crystal & symmetry & method & result \\
\hline
CaNbF$_{6}$ & C2/m, monoclinic & DFT-r2SCAN & niobium 4d occupation number per atom 2.5; occupied Nb 4d band center relative to the valence band maximum -5.79 eV; fluorine 2p occupation number per atom 5.6; occupied F 2p band center relative to the valence band maximum -6.64 eV \\
cubic Laves phase LaRh$_{2}$ & - & DFT-r2SCAN & lanthanum 5d occupation number per atom 2.2; occupied La 5d band centre relative to E$_{F}$ -2.63 eV; lanthanum 4f occupation number per atom 0.2; occupied La 4f band centre relative to E$_{F}$ -1.80 eV; rhodium 4d occupation number per atom 8.3; occupied Rh 4d band centre relative to E$_{F}$ -2.32 eV \\
C$_{9}$H$_{5}$N$_{2}$NiS$_{2}$ & C2/c, monoclinic & r²SCAN+rVV10 & nickel 3d occupation number per atom 8.5; occupied Ni 3d band center relative to the valence band maximum -2.74 eV; carbon 2p occupation number per atom 2.6; occupied C 2p band center relative to the valence band maximum -5.78 eV; nitrogen 2p occupation number per atom 3.5; occupied N 2p band center relative to the valence band maximum -4.21 eV \\
Ca$_{13}$Y$_{6}$F$_{43}$ & R3, rhombohedral & DFT-r2SCAN & yttrium 4d occupation number per atom 1.0; occupied Y 4d band center relative to the valence band maximum -8.55 eV; fluorine 2p occupation number per atom 5.7; occupied F 2p band center relative to the valence band maximum -7.79 eV \\
Na$_{4}$ZnP$_{6}$O$_{18}$·6H$_{2}$O & P$\bar{1}$, triclinic & DFT-r2SCAN & oxygen 2p occupation number per atom 5.0; occupied O 2p band center relative to the valence band maximum -2.81 eV \\
ZrTi2Ni4As4 & Pm & DFT-r2SCAN & zirconium 4d occupation number per atom 3.2; occupied Zr 4d band centre relative to E$_{F}$ -3.18 eV; titanium 3d occupation number per atom 3.0; occupied Ti 3d band centre relative to E$_{F}$ -2.35 eV; nickel 3d occupation number per atom 8.9; occupied Ni 3d band centre relative to E$_{F}$ -2.37 eV \\
Ce(IO3)2F2 & Pna21 & DFT-r2SCAN & oxygen 2p occupation number per atom 4.8; occupied O 2p band center relative to the valence band maximum -1.97 eV; fluorine 2p occupation number per atom 5.4; occupied F 2p band center relative to the valence band maximum -2.76 eV \\
Y2Au6Al3 & R-3c & DFT-r2SCAN & yttrium 4d occupation number per atom 2.0; occupied Y 4d band centre relative to E$_{F}$ -2.66 eV; gold 5d occupation number per atom 9.6; occupied Au 5d band centre relative to E$_{F}$ -5.28 eV; aluminum 3p occupation number per atom 2.6; occupied Al 3p band centre relative to E$_{F}$ -3.86 eV \\
Sr$_{2}$NiIrGe$_{2}$ & Ibam, orthorhombic & r²SCAN+rVV10 & germanium 4p occupation number per atom 3.3; occupied Ge 4p band centre relative to E$_{F}$ -3.16 eV \\
TaNi2B4 & Immm & DFT-r2SCAN & tantalum 5d occupation number per atom 4.0; occupied Ta 5d band centre relative to E$_{F}$ -4.90 eV; nickel 3d occupation number per atom 8.7; occupied Ni 3d band centre relative to E$_{F}$ -2.81 eV; boron 2p occupation number per atom 2.6; occupied B 2p band centre relative to E$_{F}$ -5.89 eV \\
C$_{38}$H$_{30}$CuN$_{4}$O$_{4}$ & P$\bar{1}$, triclinic & r²SCAN+rVV10 & carbon 2p occupation number per atom 2.8; occupied C 2p band center relative to the valence band maximum -5.38 eV; oxygen 2p occupation number per atom 4.6; occupied O 2p band center relative to the valence band maximum -4.89 eV \\
Y$_{5}$Pd$_{2}$Bi & I4/mcm, tetragonal & DFT-r2SCAN & yttrium 4d occupation number per atom 2.0; occupied Y 4d band centre relative to E$_{F}$ -1.80 eV; palladium 4d occupation number per atom 9.2; occupied Pd 4d band centre relative to E$_{F}$ -3.56 eV; bismuth 6s occupation number per atom 1.6; occupied Bi 6s band centre relative to E$_{F}$ -11.44 eV \\